Relaxed structures from a DFT study of the etch step *TiF + HCl(g) → *TiF-Cl + H (on 1 O), where Cl is shared with Ti (HCl splitting its H-Cl bond) on fluorinated anatase TiO2(101), with 5.2 terminal F and 5.2 bridging F per nm²

They can include metastable forms, forms that only their symmetry keeps from distorting, and reference structures, such as a clean host or a free molecule. Many lattices were held, and may come from another functional. Learned potentials proposed many of the starting structures, and made any amorphous part.

A slab (1 Cl, 24 F, 1 H, 84 O and 48 Ti atoms), relaxed in r2SCAN+rVV10 with the first 42 atoms held:
158
Lattice="11.3252 0 0 0 10.2475 0 0 0 30" pbc="T T F"
F 3.767 3.546 6.002
F 7.538 3.544 6.002
F 11.314 3.545 6
F 1.879 8.669 6.002
F 5.65 8.667 6.001
F 9.429 8.669 6.001
F 3.764 1.224 7.089
F 7.542 1.224 7.09
F 11.317 1.224 7.089
F 1.877 6.347 7.089
F 5.652 6.347 7.089
F 9.429 6.348 7.089
Ti 3.766 3.128 7.697
Ti 7.542 3.128 7.697
Ti 11.317 3.127 7.695
Ti 1.878 8.25 7.697
Ti 5.652 8.25 7.697
Ti 9.428 8.251 7.696
O 1.878 3.411 7.979
O 5.653 3.412 7.982
O 9.428 3.411 7.98
O 3.765 8.535 7.982
O 7.541 8.535 7.98
O 11.316 8.536 7.98
O 3.765 4.921 8.495
O 7.541 4.921 8.493
O 11.316 4.92 8.493
O 1.878 10.044 8.495
O 5.653 10.044 8.493
O 9.428 10.045 8.494
Ti 3.766 0.142 8.724
Ti 7.541 0.141 8.724
Ti 11.317 0.142 8.724
Ti 1.879 5.265 8.725
Ti 5.654 5.265 8.725
Ti 9.43 5.266 8.725
O 3.767 1.957 9.402
O 7.542 1.957 9.403
O 11.316 1.958 9.403
O 1.879 7.081 9.402
O 5.655 7.081 9.403
O 9.43 7.081 9.403
O 1.877 4.925 10.568
O 5.654 4.926 10.568
O 9.428 4.925 10.568
O 3.765 10.049 10.567
O 7.54 10.049 10.568
O 11.315 10.049 10.568
Ti 3.765 1.676 11.264
Ti 7.54 1.676 11.264
Ti 11.315 1.676 11.264
Ti 1.877 6.8 11.265
Ti 5.652 6.8 11.265
Ti 9.427 6.8 11.265
O 1.878 2.019 11.469
O 5.653 2.019 11.469
O 9.428 2.019 11.469
O 3.764 7.143 11.467
O 7.54 7.143 11.468
O 11.314 7.143 11.469
O 3.765 3.509 12.024
O 7.541 3.509 12.025
O 11.315 3.509 12.025
O 1.877 8.633 12.025
O 5.652 8.633 12.025
O 9.427 8.633 12.025
Ti 1.878 3.855 12.223
Ti 5.652 3.854 12.223
Ti 9.428 3.854 12.223
Ti 3.764 8.979 12.222
Ti 7.539 8.979 12.222
Ti 11.314 8.979 12.223
O 3.764 0.588 12.907
O 7.54 0.588 12.908
O 11.314 0.589 12.908
O 1.875 5.713 12.908
O 5.65 5.713 12.907
O 9.425 5.712 12.908
O 1.876 3.556 14.096
O 5.651 3.556 14.094
O 9.427 3.555 14.096
O 3.762 8.678 14.095
O 7.537 8.677 14.096
O 11.312 8.678 14.096
Ti 3.762 0.286 14.775
Ti 7.538 0.286 14.776
Ti 11.313 0.286 14.776
Ti 1.872 5.41 14.776
Ti 5.647 5.41 14.774
Ti 9.423 5.41 14.776
O 1.875 0.633 14.979
O 5.65 0.632 14.978
O 9.426 0.633 14.979
O 3.76 5.758 14.978
O 7.535 5.758 14.978
O 11.31 5.758 14.979
O 3.762 2.121 15.536
O 7.538 2.121 15.537
O 11.313 2.121 15.54
O 1.872 7.245 15.54
O 5.648 7.245 15.541
O 9.422 7.245 15.541
Ti 5.65 2.457 15.75
Ti 7.535 7.583 15.747
Ti 1.875 2.459 15.751
Ti 9.425 2.458 15.75
Ti 3.759 7.583 15.751
Ti 11.31 7.583 15.752
O 1.871 4.346 16.432
O 5.645 4.346 16.429
O 9.421 4.346 16.431
O 3.761 9.47 16.431
O 7.538 9.468 16.432
O 11.312 9.47 16.432
O 1.875 2.19 17.611
O 5.649 2.188 17.605
O 9.424 2.19 17.612
O 3.757 7.315 17.612
O 7.533 7.312 17.613
O 11.308 7.314 17.612
Ti 1.87 4.031 18.264
Ti 5.642 4.03 18.259
Ti 9.421 4.031 18.262
Ti 3.762 9.159 18.263
Ti 7.535 9.162 18.265
Ti 11.311 9.159 18.264
O 3.757 4.363 18.514
O 7.532 4.367 18.51
O 11.307 4.365 18.513
O 1.873 9.49 18.513
O 5.649 9.489 18.511
O 9.424 9.491 18.515
O 3.761 0.756 19.032
O 7.535 0.754 19.034
O 11.311 0.756 19.035
O 1.87 5.876 19.035
O 5.645 5.878 19.027
O 9.418 5.879 19.032
Ti 1.874 1.034 19.332
Ti 5.647 1.033 19.339
Ti 9.424 1.035 19.333
Ti 3.758 6.159 19.328
Ti 7.532 6.162 19.308
Ti 11.309 6.159 19.328
F 1.865 2.936 19.912
F 5.649 2.932 19.901
F 9.415 2.939 19.913
F 3.762 8.064 19.91
F 7.536 8.062 19.91
F 11.314 8.062 19.912
F 1.881 0.603 21.02
F 5.644 0.588 21.021
F 9.424 0.61 21.023
F 3.764 5.743 21.019
F 7.517 5.741 21.017
F 11.3 5.734 21.019
H 6.483 4.624 22.51
Cl 5.859 3.647 23.056

A slab (1 Cl, 24 F, 1 H, 84 O and 48 Ti atoms), relaxed in r2SCAN+rVV10 with the first 42 atoms held:
158
Lattice="11.3252 0 0 0 10.2475 0 0 0 30" pbc="T T F"
F 3.767 3.546 6.002
F 7.538 3.544 6.002
F 11.314 3.545 6
F 1.879 8.669 6.002
F 5.65 8.667 6.001
F 9.429 8.669 6.001
F 3.764 1.224 7.089
F 7.542 1.224 7.09
F 11.317 1.224 7.089
F 1.877 6.347 7.089
F 5.652 6.347 7.089
F 9.429 6.348 7.089
Ti 3.766 3.128 7.697
Ti 7.542 3.128 7.697
Ti 11.317 3.127 7.695
Ti 1.878 8.25 7.697
Ti 5.652 8.25 7.697
Ti 9.428 8.251 7.696
O 1.878 3.411 7.979
O 5.653 3.412 7.982
O 9.428 3.411 7.98
O 3.765 8.535 7.982
O 7.541 8.535 7.98
O 11.316 8.536 7.98
O 3.765 4.921 8.495
O 7.541 4.921 8.493
O 11.316 4.92 8.493
O 1.878 10.044 8.495
O 5.653 10.044 8.493
O 9.428 10.045 8.494
Ti 3.766 0.142 8.724
Ti 7.541 0.141 8.724
Ti 11.317 0.142 8.724
Ti 1.879 5.265 8.725
Ti 5.654 5.265 8.725
Ti 9.43 5.266 8.725
O 3.767 1.957 9.402
O 7.542 1.957 9.403
O 11.316 1.958 9.403
O 1.879 7.081 9.402
O 5.655 7.081 9.403
O 9.43 7.081 9.403
O 1.88 4.926 10.565
O 5.653 4.925 10.575
O 9.424 4.926 10.564
O 3.769 10.049 10.567
O 7.539 10.05 10.57
O 11.316 10.049 10.566
Ti 3.773 1.675 11.265
Ti 7.534 1.675 11.265
Ti 11.315 1.679 11.263
Ti 1.882 6.808 11.264
Ti 5.656 6.796 11.271
Ti 9.427 6.807 11.264
O 1.882 2.023 11.466
O 5.653 2.023 11.469
O 9.425 2.021 11.465
O 3.771 7.146 11.465
O 7.541 7.147 11.469
O 11.318 7.146 11.469
O 3.772 3.509 12.032
O 7.535 3.51 12.029
O 11.315 3.512 12.021
O 1.881 8.635 12.026
O 5.656 8.631 12.032
O 9.428 8.636 12.027
Ti 1.881 3.854 12.209
Ti 5.653 3.868 12.235
Ti 9.424 3.854 12.211
Ti 3.772 8.981 12.225
Ti 7.54 8.984 12.231
Ti 11.317 8.981 12.22
O 3.778 0.585 12.907
O 7.529 0.592 12.912
O 11.317 0.594 12.901
O 1.896 5.72 12.898
O 5.656 5.707 12.926
O 9.422 5.716 12.897
O 1.88 3.563 14.08
O 5.655 3.554 14.127
O 9.414 3.557 14.082
O 3.769 8.676 14.099
O 7.542 8.683 14.103
O 11.316 8.686 14.094
Ti 3.773 0.289 14.781
Ti 7.528 0.296 14.787
Ti 11.314 0.299 14.772
Ti 1.883 5.435 14.761
Ti 5.661 5.394 14.815
Ti 9.433 5.434 14.765
O 11.321 5.81 14.928
O 1.88 0.65 14.957
O 5.653 0.641 15.002
O 9.423 0.664 14.954
O 3.772 5.754 15
O 7.547 5.761 14.989
O 3.769 2.136 15.51
O 5.66 7.252 15.518
O 7.524 2.125 15.588
O 11.318 2.121 15.564
O 1.895 7.249 15.578
O 9.423 7.249 15.577
Ti 1.881 2.471 15.716
Ti 9.423 2.477 15.723
Ti 5.637 2.492 15.78
Ti 3.782 7.596 15.759
Ti 7.536 7.595 15.762
Ti 11.321 7.602 15.754
O 1.814 4.355 16.386
O 9.495 4.361 16.384
O 3.759 9.475 16.428
O 7.572 9.475 16.426
O 11.321 9.494 16.413
O 5.681 4.335 16.492
O 1.982 2.229 17.595
O 9.391 2.246 17.605
O 3.895 7.318 17.631
O 7.44 7.329 17.635
O 11.323 7.355 17.61
O 5.521 2.2 17.68
Ti 1.889 4.054 18.207
Ti 9.438 4.071 18.218
O 7.562 4.629 18.293
Ti 0.009 9.212 18.254
Ti 3.826 9.238 18.286
Ti 7.526 9.227 18.277
Ti 5.693 3.917 18.362
O 3.776 4.535 18.353
O 11.313 4.464 18.423
O 1.886 9.541 18.501
O 9.459 9.519 18.51
O 5.672 9.559 18.526
O 7.579 0.715 19.031
O 0.005 0.814 18.979
O 1.861 5.932 18.989
O 3.781 0.711 19.09
O 9.476 5.949 19.058
Ti 1.899 1.075 19.322
Ti 9.445 1.076 19.308
Ti 0.008 6.22 19.324
Ti 3.644 6.242 19.262
Ti 7.687 6.256 19.294
Ti 5.693 1.146 19.542
O 5.661 5.773 19.519
F 6.797 2.842 19.64
F 1.668 3.005 19.844
F 9.485 3.021 19.867
F 0.024 8.108 19.912
F 3.74 8.13 19.903
F 7.592 8.128 19.923
H 5.648 5.559 20.472
Cl 4.474 2.926 20.617
F 1.844 0.69 21.02
F 9.463 0.712 21.012
F 0.049 5.759 21.006
F 7.677 5.77 21.005
F 3.601 5.854 20.994
F 5.863 0.338 21.075

A slab (1 Cl, 24 F, 1 H, 84 O and 48 Ti atoms), relaxed in r2SCAN+rVV10 with the first 42 atoms held:
158
Lattice="11.3252 0 0 0 10.2475 0 0 0 30" pbc="T T F"
F 3.767 3.546 6.002
F 7.538 3.544 6.002
F 11.314 3.545 6
F 1.879 8.669 6.002
F 5.65 8.667 6.001
F 9.429 8.669 6.001
F 3.764 1.224 7.089
F 7.542 1.224 7.09
F 11.317 1.224 7.089
F 1.877 6.347 7.089
F 5.652 6.347 7.089
F 9.429 6.348 7.089
Ti 3.766 3.128 7.697
Ti 7.542 3.128 7.697
Ti 11.317 3.127 7.695
Ti 1.878 8.25 7.697
Ti 5.652 8.25 7.697
Ti 9.428 8.251 7.696
O 1.878 3.411 7.979
O 5.653 3.412 7.982
O 9.428 3.411 7.98
O 3.765 8.535 7.982
O 7.541 8.535 7.98
O 11.316 8.536 7.98
O 3.765 4.921 8.495
O 7.541 4.921 8.493
O 11.316 4.92 8.493
O 1.878 10.044 8.495
O 5.653 10.044 8.493
O 9.428 10.045 8.494
Ti 3.766 0.142 8.724
Ti 7.541 0.141 8.724
Ti 11.317 0.142 8.724
Ti 1.879 5.265 8.725
Ti 5.654 5.265 8.725
Ti 9.43 5.266 8.725
O 3.767 1.957 9.402
O 7.542 1.957 9.403
O 11.316 1.958 9.403
O 1.879 7.081 9.402
O 5.655 7.081 9.403
O 9.43 7.081 9.403
O 1.879 4.925 10.568
O 5.655 4.926 10.568
O 9.429 4.925 10.568
O 3.765 10.049 10.567
O 7.54 10.048 10.567
O 11.315 10.049 10.567
Ti 3.767 1.676 11.264
Ti 7.542 1.676 11.264
Ti 11.317 1.676 11.264
Ti 1.877 6.8 11.265
Ti 5.652 6.799 11.264
Ti 9.427 6.799 11.265
O 1.88 2.019 11.468
O 5.655 2.019 11.469
O 9.43 2.019 11.469
O 3.765 7.143 11.468
O 7.54 7.142 11.468
O 11.315 7.142 11.469
O 3.767 3.509 12.024
O 7.542 3.508 12.026
O 11.317 3.509 12.025
O 1.877 8.633 12.024
O 5.652 8.632 12.025
O 9.427 8.632 12.024
Ti 1.88 3.854 12.222
Ti 5.655 3.854 12.223
Ti 9.43 3.854 12.224
Ti 3.765 8.978 12.221
Ti 7.54 8.978 12.22
Ti 11.315 8.978 12.222
O 3.768 0.588 12.907
O 7.543 0.587 12.907
O 11.319 0.588 12.907
O 1.876 5.712 12.908
O 5.651 5.712 12.908
O 9.425 5.712 12.909
O 1.881 3.554 14.094
O 5.655 3.555 14.095
O 9.431 3.554 14.096
O 3.763 8.678 14.094
O 7.538 8.676 14.095
O 11.312 8.678 14.094
Ti 3.768 0.285 14.774
Ti 7.543 0.285 14.775
Ti 11.318 0.286 14.774
Ti 1.875 5.409 14.775
Ti 5.65 5.408 14.775
Ti 9.425 5.407 14.776
O 1.88 0.634 14.977
O 5.655 0.631 14.978
O 9.431 0.631 14.978
O 3.763 5.756 14.979
O 7.538 5.757 14.979
O 11.312 5.756 14.979
O 3.768 2.12 15.54
O 7.543 2.119 15.534
O 11.317 2.12 15.54
O 1.875 7.244 15.537
O 5.65 7.244 15.539
O 9.424 7.244 15.54
Ti 1.88 2.458 15.749
Ti 3.763 7.582 15.749
Ti 7.538 7.583 15.745
Ti 11.313 7.582 15.749
Ti 5.656 2.455 15.751
Ti 9.429 2.455 15.752
O 1.873 4.345 16.429
O 5.652 4.344 16.432
O 9.421 4.343 16.433
O 3.767 9.468 16.429
O 7.544 9.468 16.431
O 11.321 9.469 16.429
O 1.88 2.19 17.609
O 5.664 2.186 17.609
O 9.422 2.186 17.61
O 3.761 7.313 17.608
O 7.536 7.311 17.613
O 11.311 7.314 17.609
Ti 1.873 4.031 18.26
Ti 5.646 4.024 18.261
Ti 9.426 4.025 18.263
Ti 3.768 9.159 18.261
Ti 7.542 9.163 18.265
Ti 11.317 9.16 18.261
O 3.761 4.366 18.505
O 7.536 4.354 18.528
O 11.312 4.366 18.506
O 1.88 9.488 18.512
O 5.656 9.491 18.508
O 9.43 9.493 18.508
O 3.767 0.755 19.026
O 11.318 0.755 19.03
O 1.873 5.878 19.033
O 5.651 5.876 19.025
O 9.421 5.875 19.025
O 7.542 0.752 19.051
Ti 1.88 1.033 19.328
Ti 5.652 1.03 19.345
Ti 9.431 1.031 19.346
Ti 3.761 6.158 19.321
Ti 7.536 6.162 19.302
Ti 11.311 6.159 19.322
F 1.874 2.937 19.909
F 5.608 2.928 19.91
F 9.459 2.93 19.912
F 3.772 8.061 19.908
F 7.545 8.063 19.907
F 11.314 8.062 19.907
F 1.884 0.607 21.018
F 5.628 0.563 21.021
F 9.453 0.565 21.022
F 3.77 5.731 21.012
F 11.3 5.735 21.013
F 7.534 5.753 21.018
H 7.548 4.101 22.256
Cl 7.527 2.86 22.583

A slab (1 Cl, 24 F, 1 H, 84 O and 48 Ti atoms), relaxed in r2SCAN+rVV10 with the first 42 atoms held:
158
Lattice="11.3252 0 0 0 10.2475 0 0 0 30" pbc="T T F"
F 3.767 3.546 6.002
F 7.538 3.544 6.002
F 11.314 3.545 6
F 1.879 8.669 6.002
F 5.65 8.667 6.001
F 9.429 8.669 6.001
F 3.764 1.224 7.089
F 7.542 1.224 7.09
F 11.317 1.224 7.089
F 1.877 6.347 7.089
F 5.652 6.347 7.089
F 9.429 6.348 7.089
Ti 3.766 3.128 7.697
Ti 7.542 3.128 7.697
Ti 11.317 3.127 7.695
Ti 1.878 8.25 7.697
Ti 5.652 8.25 7.697
Ti 9.428 8.251 7.696
O 1.878 3.411 7.979
O 5.653 3.412 7.982
O 9.428 3.411 7.98
O 3.765 8.535 7.982
O 7.541 8.535 7.98
O 11.316 8.536 7.98
O 3.765 4.921 8.495
O 7.541 4.921 8.493
O 11.316 4.92 8.493
O 1.878 10.044 8.495
O 5.653 10.044 8.493
O 9.428 10.045 8.494
Ti 3.766 0.142 8.724
Ti 7.541 0.141 8.724
Ti 11.317 0.142 8.724
Ti 1.879 5.265 8.725
Ti 5.654 5.265 8.725
Ti 9.43 5.266 8.725
O 3.767 1.957 9.402
O 7.542 1.957 9.403
O 11.316 1.958 9.403
O 1.879 7.081 9.402
O 5.655 7.081 9.403
O 9.43 7.081 9.403
O 1.877 4.925 10.568
O 5.654 4.926 10.568
O 9.428 4.925 10.568
O 3.766 10.049 10.567
O 7.54 10.049 10.567
O 11.315 10.05 10.567
Ti 3.765 1.676 11.264
Ti 7.54 1.676 11.264
Ti 11.315 1.677 11.264
Ti 1.878 6.8 11.266
Ti 5.654 6.8 11.265
Ti 9.428 6.798 11.265
O 1.877 2.019 11.468
O 5.653 2.02 11.468
O 9.427 2.02 11.468
O 3.766 7.143 11.468
O 7.541 7.142 11.469
O 11.316 7.142 11.469
O 3.765 3.509 12.025
O 7.54 3.509 12.027
O 11.315 3.509 12.026
O 1.878 8.633 12.024
O 5.653 8.632 12.024
O 9.428 8.632 12.024
Ti 1.877 3.854 12.223
Ti 5.652 3.855 12.223
Ti 9.427 3.855 12.226
Ti 3.766 8.978 12.221
Ti 7.541 8.978 12.222
Ti 11.315 8.979 12.222
O 3.763 0.589 12.907
O 7.539 0.588 12.907
O 11.312 0.589 12.907
O 1.878 5.713 12.908
O 5.653 5.712 12.909
O 9.427 5.712 12.909
O 1.876 3.554 14.095
O 5.65 3.554 14.096
O 9.427 3.555 14.098
O 3.765 8.679 14.094
O 7.54 8.678 14.095
O 11.314 8.678 14.094
Ti 3.762 0.287 14.774
Ti 7.538 0.285 14.774
Ti 11.311 0.287 14.775
Ti 1.876 5.41 14.776
Ti 5.652 5.409 14.777
Ti 9.426 5.408 14.778
O 1.875 0.636 14.976
O 5.649 0.634 14.977
O 9.425 0.632 14.979
O 3.764 5.756 14.98
O 7.539 5.757 14.98
O 11.313 5.756 14.98
O 3.763 2.121 15.543
O 7.538 2.121 15.535
O 11.311 2.121 15.541
O 1.876 7.244 15.538
O 5.652 7.245 15.539
O 9.426 7.245 15.54
Ti 1.874 2.459 15.75
Ti 5.651 2.458 15.748
Ti 3.764 7.583 15.748
Ti 11.313 7.583 15.749
Ti 9.424 2.458 15.756
Ti 7.539 7.583 15.751
O 1.872 4.345 16.429
O 5.655 4.343 16.433
O 9.422 4.345 16.437
O 3.758 9.47 16.429
O 7.533 9.469 16.431
O 11.314 9.47 16.429
O 1.872 2.191 17.611
O 5.66 2.185 17.61
O 9.416 2.187 17.613
O 3.763 7.315 17.609
O 7.54 7.314 17.613
O 11.312 7.315 17.61
Ti 1.873 4.036 18.261
Ti 5.649 4.036 18.266
Ti 9.424 4.027 18.269
Ti 3.757 9.157 18.26
Ti 7.537 9.159 18.262
Ti 11.309 9.159 18.26
O 3.76 4.371 18.502
O 7.538 4.353 18.535
O 11.312 4.367 18.512
O 1.871 9.488 18.512
O 5.647 9.494 18.506
O 9.422 9.493 18.504
O 3.758 0.755 19.021
O 7.535 0.755 19.046
O 11.311 0.754 19.033
O 1.874 5.881 19.029
O 5.652 5.878 19.026
O 9.423 5.876 19.033
Ti 1.87 1.036 19.324
Ti 5.643 1.037 19.311
Ti 9.422 1.031 19.344
Ti 3.761 6.159 19.324
Ti 7.538 6.159 19.331
Ti 11.311 6.16 19.326
F 1.878 2.94 19.909
F 5.596 2.935 19.901
F 9.461 2.926 19.915
F 3.762 8.062 19.909
F 7.533 8.069 19.909
F 11.303 8.065 19.908
F 1.884 0.613 21.016
F 5.631 0.61 21.018
F 9.436 0.56 21.02
F 3.767 5.73 21.013
F 11.321 5.742 21.017
F 7.541 5.766 21.027
H 6.692 1.846 22.541
Cl 7.452 2.877 22.563

A slab (1 Cl, 24 F, 1 H, 84 O and 48 Ti atoms), relaxed in r2SCAN+rVV10 with the first 42 atoms held:
158
Lattice="11.3252 0 0 0 10.2475 0 0 0 30" pbc="T T F"
F 3.767 3.546 6.002
F 7.538 3.544 6.002
F 11.314 3.545 6
F 1.879 8.669 6.002
F 5.65 8.667 6.001
F 9.429 8.669 6.001
F 3.764 1.224 7.089
F 7.542 1.224 7.09
F 11.317 1.224 7.089
F 1.877 6.347 7.089
F 5.652 6.347 7.089
F 9.429 6.348 7.089
Ti 3.766 3.128 7.697
Ti 7.542 3.128 7.697
Ti 11.317 3.127 7.695
Ti 1.878 8.25 7.697
Ti 5.652 8.25 7.697
Ti 9.428 8.251 7.696
O 1.878 3.411 7.979
O 5.653 3.412 7.982
O 9.428 3.411 7.98
O 3.765 8.535 7.982
O 7.541 8.535 7.98
O 11.316 8.536 7.98
O 3.765 4.921 8.495
O 7.541 4.921 8.493
O 11.316 4.92 8.493
O 1.878 10.044 8.495
O 5.653 10.044 8.493
O 9.428 10.045 8.494
Ti 3.766 0.142 8.724
Ti 7.541 0.141 8.724
Ti 11.317 0.142 8.724
Ti 1.879 5.265 8.725
Ti 5.654 5.265 8.725
Ti 9.43 5.266 8.725
O 3.767 1.957 9.402
O 7.542 1.957 9.403
O 11.316 1.958 9.403
O 1.879 7.081 9.402
O 5.655 7.081 9.403
O 9.43 7.081 9.403
O 1.878 4.925 10.568
O 5.654 4.926 10.568
O 9.429 4.925 10.568
O 3.766 10.049 10.568
O 7.541 10.049 10.568
O 11.316 10.049 10.568
Ti 3.766 1.676 11.264
Ti 7.541 1.676 11.264
Ti 11.316 1.676 11.264
Ti 1.878 6.8 11.265
Ti 5.653 6.8 11.265
Ti 9.428 6.8 11.265
O 1.878 2.019 11.469
O 5.653 2.019 11.468
O 9.428 2.019 11.469
O 3.766 7.143 11.468
O 7.541 7.143 11.469
O 11.316 7.143 11.469
O 3.766 3.509 12.024
O 7.541 3.509 12.024
O 11.316 3.509 12.025
O 1.878 8.633 12.024
O 5.653 8.632 12.026
O 9.428 8.632 12.024
Ti 1.878 3.855 12.223
Ti 5.653 3.854 12.222
Ti 9.428 3.854 12.223
Ti 3.766 8.979 12.223
Ti 7.541 8.979 12.223
Ti 11.316 8.978 12.222
O 3.765 0.589 12.909
O 7.541 0.589 12.909
O 11.315 0.588 12.908
O 1.878 5.712 12.908
O 5.652 5.711 12.907
O 9.428 5.712 12.908
O 1.877 3.555 14.096
O 5.651 3.554 14.095
O 9.426 3.554 14.096
O 3.763 8.679 14.096
O 7.54 8.679 14.096
O 11.314 8.677 14.095
Ti 3.763 0.285 14.777
Ti 7.537 0.285 14.777
Ti 11.313 0.286 14.775
Ti 1.875 5.41 14.776
Ti 5.65 5.409 14.775
Ti 9.425 5.41 14.776
O 1.875 0.633 14.98
O 5.65 0.634 14.979
O 9.425 0.633 14.98
O 3.763 5.756 14.979
O 7.538 5.756 14.978
O 11.313 5.758 14.978
O 3.762 2.121 15.54
O 7.537 2.121 15.541
O 11.313 2.121 15.539
O 1.876 7.244 15.541
O 5.65 7.245 15.534
O 9.425 7.244 15.541
Ti 1.875 2.459 15.75
Ti 9.425 2.459 15.749
Ti 11.312 7.582 15.749
Ti 5.649 2.459 15.751
Ti 3.763 7.581 15.751
Ti 7.536 7.581 15.75
O 1.873 4.346 16.431
O 5.649 4.345 16.43
O 9.426 4.346 16.431
O 3.766 9.468 16.433
O 7.533 9.468 16.432
O 11.312 9.468 16.429
O 1.873 2.191 17.612
O 5.648 2.191 17.613
O 9.426 2.192 17.611
O 3.77 7.311 17.61
O 7.528 7.31 17.609
O 11.312 7.314 17.612
Ti 1.873 4.034 18.263
Ti 5.648 4.035 18.263
Ti 9.423 4.035 18.262
Ti 3.76 9.154 18.265
Ti 7.536 9.154 18.263
Ti 11.31 9.159 18.261
O 3.76 4.369 18.508
O 7.535 4.369 18.507
O 11.311 4.367 18.513
O 1.872 9.494 18.505
O 5.648 9.476 18.533
O 9.425 9.494 18.504
O 3.763 0.752 19.029
O 7.533 0.753 19.024
O 11.31 0.756 19.035
O 1.873 5.878 19.035
O 5.648 5.88 19.038
O 9.422 5.879 19.032
Ti 1.873 1.035 19.325
Ti 5.648 1.033 19.326
Ti 9.422 1.035 19.323
Ti 3.759 6.159 19.333
Ti 7.536 6.159 19.331
Ti 11.31 6.16 19.327
F 1.877 2.939 19.911
F 5.65 2.943 19.91
F 9.421 2.94 19.91
F 3.714 8.055 19.908
F 7.586 8.055 19.905
F 11.31 8.064 19.91
F 1.877 0.61 21.016
F 5.652 0.632 21.024
F 9.414 0.611 21.014
F 3.768 5.707 21.021
F 7.529 5.707 21.02
F 11.308 5.737 21.019
Cl 5.654 8.08 22.554
H 5.668 6.832 22.831

A slab (1 Cl, 24 F, 1 H, 84 O and 48 Ti atoms), relaxed in r2SCAN+rVV10 with the first 42 atoms held:
158
Lattice="11.3252 0 0 0 10.2475 0 0 0 30" pbc="T T F"
F 3.767 3.546 6.002
F 7.538 3.544 6.002
F 11.314 3.545 6
F 1.879 8.669 6.002
F 5.65 8.667 6.001
F 9.429 8.669 6.001
F 3.764 1.224 7.089
F 7.542 1.224 7.09
F 11.317 1.224 7.089
F 1.877 6.347 7.089
F 5.652 6.347 7.089
F 9.429 6.348 7.089
Ti 3.766 3.128 7.697
Ti 7.542 3.128 7.697
Ti 11.317 3.127 7.695
Ti 1.878 8.25 7.697
Ti 5.652 8.25 7.697
Ti 9.428 8.251 7.696
O 1.878 3.411 7.979
O 5.653 3.412 7.982
O 9.428 3.411 7.98
O 3.765 8.535 7.982
O 7.541 8.535 7.98
O 11.316 8.536 7.98
O 3.765 4.921 8.495
O 7.541 4.921 8.493
O 11.316 4.92 8.493
O 1.878 10.044 8.495
O 5.653 10.044 8.493
O 9.428 10.045 8.494
Ti 3.766 0.142 8.724
Ti 7.541 0.141 8.724
Ti 11.317 0.142 8.724
Ti 1.879 5.265 8.725
Ti 5.654 5.265 8.725
Ti 9.43 5.266 8.725
O 3.767 1.957 9.402
O 7.542 1.957 9.403
O 11.316 1.958 9.403
O 1.879 7.081 9.402
O 5.655 7.081 9.403
O 9.43 7.081 9.403
O 1.878 4.925 10.568
O 5.654 4.926 10.568
O 9.428 4.925 10.568
O 3.766 10.049 10.567
O 7.541 10.049 10.567
O 11.316 10.049 10.568
Ti 3.766 1.676 11.264
Ti 7.541 1.676 11.264
Ti 11.317 1.676 11.264
Ti 1.878 6.799 11.265
Ti 5.654 6.8 11.265
Ti 9.429 6.8 11.265
O 1.879 2.02 11.469
O 5.654 2.019 11.469
O 9.429 2.019 11.469
O 3.766 7.143 11.468
O 7.542 7.143 11.469
O 11.316 7.143 11.469
O 3.766 3.509 12.026
O 7.541 3.509 12.025
O 11.316 3.509 12.025
O 1.879 8.633 12.024
O 5.654 8.633 12.025
O 9.429 8.633 12.025
Ti 1.879 3.855 12.225
Ti 5.654 3.855 12.223
Ti 9.429 3.854 12.223
Ti 3.766 8.978 12.222
Ti 7.541 8.979 12.222
Ti 11.316 8.979 12.223
O 3.766 0.588 12.907
O 7.541 0.589 12.908
O 11.316 0.589 12.908
O 1.879 5.713 12.909
O 5.654 5.713 12.909
O 9.429 5.712 12.908
O 1.877 3.556 14.096
O 5.655 3.555 14.096
O 9.428 3.554 14.096
O 3.766 8.677 14.095
O 7.541 8.678 14.095
O 11.317 8.678 14.096
Ti 3.765 0.286 14.774
Ti 7.541 0.287 14.775
Ti 11.316 0.286 14.775
Ti 1.878 5.409 14.777
Ti 5.653 5.41 14.777
Ti 9.429 5.41 14.776
O 1.878 0.632 14.979
O 5.653 0.633 14.977
O 9.429 0.635 14.978
O 3.766 5.758 14.979
O 7.541 5.757 14.98
O 11.317 5.757 14.98
O 3.765 2.121 15.534
O 7.541 2.121 15.541
O 11.316 2.121 15.541
O 1.878 7.245 15.542
O 5.654 7.245 15.54
O 9.43 7.245 15.539
Ti 5.652 2.458 15.748
Ti 7.542 7.583 15.75
Ti 1.879 2.457 15.753
Ti 9.428 2.459 15.751
Ti 3.766 7.583 15.751
Ti 11.316 7.583 15.751
O 1.883 4.345 16.434
O 5.649 4.345 16.433
O 9.43 4.346 16.43
O 3.766 9.47 16.43
O 7.543 9.47 16.43
O 11.314 9.469 16.432
O 1.884 2.188 17.61
O 5.642 2.186 17.608
O 9.429 2.191 17.612
O 3.764 7.315 17.613
O 7.543 7.316 17.61
O 11.315 7.315 17.613
Ti 1.877 4.03 18.265
Ti 5.653 4.034 18.265
Ti 9.429 4.036 18.262
Ti 3.764 9.16 18.262
Ti 7.543 9.157 18.262
Ti 11.317 9.159 18.263
O 3.765 4.353 18.535
O 7.542 4.371 18.503
O 11.315 4.371 18.506
O 1.878 9.494 18.506
O 5.654 9.493 18.507
O 9.429 9.49 18.515
O 3.766 0.758 19.037
O 7.541 0.755 19.028
O 11.316 0.755 19.037
O 1.88 5.877 19.031
O 5.65 5.878 19.025
O 9.428 5.88 19.038
Ti 1.88 1.035 19.34
Ti 5.656 1.037 19.318
Ti 9.43 1.037 19.328
Ti 3.765 6.159 19.328
Ti 7.54 6.158 19.326
Ti 11.317 6.16 19.328
F 1.834 2.929 19.91
F 5.704 2.934 19.903
F 9.428 2.941 19.91
F 3.765 8.07 19.909
F 7.537 8.061 19.911
F 11.321 8.064 19.911
F 1.882 0.569 21.021
F 5.643 0.597 21.016
F 9.416 0.614 21.02
F 7.523 5.727 21.015
F 11.319 5.736 21.02
F 3.763 5.766 21.026
Cl 3.803 2.916 22.562
H 4.208 1.709 22.696
